Calculated properties

Formula	Space group	System	Functional	Result
Re2Se3S	-	sheet	MS2	density of states within about 0.2 eV of the Fermi level 0.258 states/eV per atom
tetragonal GeO$_2$	-	+1.5% biaxial strain parallel to (001), zero out-of-plane strain	PBE	lowest optical phonon at the zone centre (negative if imaginary) 160.2 cm⁻¹
AgAlTe$_2$	I$\bar{4}$2d	+2.25% isotropic strain within the (001) plane	PBE	hole mass (harmonic mean over directions) 0.246 m_e; energy relative to the unstrained cell 4.302 meV/atom; mean in-plane stress, positive in tension 0.958 GPa
Li$_2$NbAsO$_6$	R3	-	PBEsol	formation energy -2.12 eV per atom